Computed values

| Compound | Space group | Method | Remark | Result |
|---|---|---|---|---|
| hexagonal Ge5Sn | P-62m | PBE | without LO-TO splitting | ω_max(Γ) 272 cm^-1 |
| monoclinic Al2LuO6Sc | P21/c | HSE06 | - | theoretical lowest direct band-gap energy E_dir 4.778 eV |